Calculated properties

Calculations on one Pt atom on free-standing pristine monolayer InSe with RPBE on r²SCAN+rVV10 geometries (remark: the same calculation in r2SCAN+rVV10 missed its lab check) yield a binding energy (at its deepest site, against the free atom, positive if bound) of 4.53 eV and an energy relative to the free atom (at the transition state for passing through) of -2.49 eV.
Calculations on single Pb atom on unsupported graphene with one V_C point defect with HSE06+rVV10 on r²SCAN+rVV10 geometries (remark: the same calculation in r2SCAN+rVV10 missed its lab check) yield a binding energy (at its deepest site, against the free atom, positive if bound) of 3.70 eV, an energy relative to the free atom (at the transition state for passing through) of 1.83 eV, an energy relative to an adatom on the pristine sheet (at its deepest site) of -3.24 eV and an energy relative to an adatom on the pristine sheet (at the transition state for passing through) of 2.29 eV.
With PBEsol on rescaled r²SCAN geometries, we obtain for the Mg_Cu-N_i pair in Cu (#225) (108-site supercell, 3.05 Å apart, sharing 3 host neighbours, N beside 6 Cu) (remark: not checked against measurements) a binding energy (positive if they attract) of 0.113 eV.
Calculations on one Ga atom on free-standing pristine monolayer 1H-WS2 with r²SCAN+rVV10 (remark: this method missed its lab check) yield a binding energy (at its deepest site, against the free atom, positive if bound) of 0.96 eV, an energy relative to the free atom (at the transition state for passing through) of 4.65 eV, an energy relative to bulk Ga (at its deepest site) of 2.07 eV and an energy relative to bulk Ga (at the transition state for passing through) of 7.68 eV.
With r²SCAN+rVV10, we obtain for Mg single atom on defective free-standing 1H-MoSe₂ monolayer with one missing Mo atom (remark: this method missed its lab check) a binding energy (at its deepest site, against the free atom, positive if bound) of 5.06 eV, an energy relative to bulk Mg (at its deepest site) of -3.25 eV and an energy relative to an adatom on the pristine sheet (at its deepest site) of -4.63 eV.
With RPBE on r²SCAN+rVV10 geometries, we obtain for one W atom on free-standing graphene with a divacancy whose 4 rim atoms are replaced by O (remark: the same calculation in r2SCAN+rVV10 missed its lab check; a lower state that displaces an atom of the sheet isn't counted) a binding energy (at its deepest site, against the free atom, positive if bound) of 3.18 eV and an energy relative to an adatom on the pristine sheet (at its deepest site) of -3.12 eV.
With rev-vdW-DF2 on r²SCAN+rVV10 geometries, we obtain for one Ta atom on a free-standing 1H-WS₂ monolayer with an S tetravacancy, two adjacent sites vacant in both the top and bottom faces (remark: the same calculation in r2SCAN+rVV10 missed its lab check) a binding energy (at its deepest site, against the free atom, positive if bound) of 6.79 eV, an energy relative to the free atom (at the transition state for passing through) of -4.21 eV, an energy relative to an adatom on the pristine sheet (at its deepest site) of -4.55 eV and an energy relative to an adatom on the pristine sheet (at the transition state for passing through) of -1.97 eV.
Calculations on one Cd atom on free-standing monolayer h-BN with a 21.8° tilt boundary of pentagons and heptagons, with B-B bonds with rev-vdW-DF2 on r²SCAN+rVV10 geometries (remark: the same calculation in r2SCAN+rVV10 missed its lab check) yield a binding energy (at its deepest site, against the free atom, positive if bound) of 0.16 eV, an energy relative to the free atom (at the transition state for passing through) of 7.36 eV, an energy relative to an adatom on the pristine sheet (at its deepest site) of -0.03 eV and an energy relative to an adatom on the pristine sheet (at the transition state for passing through) of 7.49 eV.
With RPBE on r²SCAN+rVV10 geometries, we obtain for an Hf adatom on substrate-free graphene with a 5/7-ring tilt grain boundary of misorientation 21.8° (remark: the same calculation in r2SCAN+rVV10 missed its lab check) a binding energy (at its deepest site, against the free atom, positive if bound) of 1.89 eV, an energy relative to the free atom (at the transition state for passing through) of 1.92 eV, an energy relative to an adatom on the pristine sheet (at its deepest site) of -1.01 eV and an energy relative to an adatom on the pristine sheet (at the transition state for passing through) of 2.81 eV.
With RPBE on r²SCAN+rVV10 geometries, we obtain for one Cs atom on free-standing monolayer h-BN with a single N vacancy (remark: the same calculation in r2SCAN+rVV10 missed its lab check) a binding energy (at its deepest site, against the free atom, positive if bound) of 1.16 eV, an energy relative to the free atom (at the transition state for passing through) of 8.96 eV, an energy relative to an adatom on the pristine sheet (at its deepest site) of -1.25 eV and an energy relative to an adatom on the pristine sheet (at the transition state for passing through) of 8.86 eV.
Calculations on one Na atom on free-standing single-layer h-BN with a one-ring hole of six atoms, mono-H-terminated at its 6 rim atoms with HSE06+rVV10 on r²SCAN+rVV10 geometries (remark: the same calculation in r2SCAN+rVV10 missed its lab check) yield a binding energy (at its deepest site, against the free atom, positive if bound) of 0.15 eV, an energy relative to the free atom (at the transition state for passing through) of 1.18 eV, an energy relative to an adatom on the pristine sheet (at its deepest site) of -0.01 eV and an energy relative to an adatom on the pristine sheet (at the transition state for passing through) of 1.32 eV.
Calculations on lone iron atom on a free-standing one-layer 1H-NbS₂ membrane with one vacant S column (two S atoms missing) with r²SCAN+rVV10 on rev-vdW-DF2 geometries (remark: this method missed its lab check; noisy, as this method makes the sheet falsely magnetic) yield a binding energy (at its deepest site, against the free atom, positive if bound) of 3.87 eV, an energy relative to the free atom (at the transition state for passing through) of -2.33 eV, an energy relative to an adatom on the pristine sheet (at its deepest site) of 0.44 eV and an energy relative to an adatom on the pristine sheet (at the transition state for passing through) of 1.98 eV.
With RPBE on r²SCAN+rVV10 geometries, we obtain for Pt single atom on free-standing 1H-phase MoS₂ monolayer with one Re dopant occupying one Mo site (remark: the same calculation in r2SCAN+rVV10 missed its lab check; a lower state that displaces an atom of the sheet isn't counted) a binding energy (at its deepest site, against the free atom, positive if bound) of 2.19 eV and an energy relative to an adatom on the pristine sheet (at its deepest site) of -0.05 eV.
With rev-vdW-DF2 on r²SCAN+rVV10 geometries, we obtain for one Sb atom on free-standing monolayer h-BN with a four-atom hole (one N and its three neighbours) whose 6 rim atoms each carry one H (remark: the same calculation in r2SCAN+rVV10 missed its lab check) a binding energy (at its deepest site, against the free atom, positive if bound) of 0.24 eV, an energy relative to the free atom (at the transition state for passing through) of 1.97 eV, an energy relative to an adatom on the pristine sheet (at its deepest site) of -0.07 eV and an energy relative to an adatom on the pristine sheet (at the transition state for passing through) of 2.14 eV.
Calculations on a single Rh adatom on suspended single-layer 1H-MoS₂ containing one S vacancy in its upper face, at 6% biaxial tension with r²SCAN+rVV10 (remark: this method missed its lab check) yield a binding energy (at its deepest site, against the free atom, positive if bound) of 5.08 eV, an energy relative to the free atom (at the transition state for passing through) of -3.76 eV, an energy relative to bulk Rh (at its deepest site) of 0.71 eV, an energy relative to bulk Rh (at the transition state for passing through) of 2.03 eV, an energy relative to an adatom on the pristine sheet (at its deepest site) of -1.69 eV and an energy relative to an adatom on the pristine sheet (at the transition state for passing through) of -0.37 eV.
With r²SCAN+rVV10, we obtain for single Ag atom on freestanding pristine monolayer 1H-WS₂ (remark: this method missed its lab check) a binding energy (at its deepest site, against the free atom, positive if bound) of 0.70 eV, an energy relative to the free atom (at the transition state for passing through) of 6.59 eV, an energy relative to bulk Ag (at its deepest site) of 2.46 eV and an energy relative to bulk Ag (at the transition state for passing through) of 9.76 eV.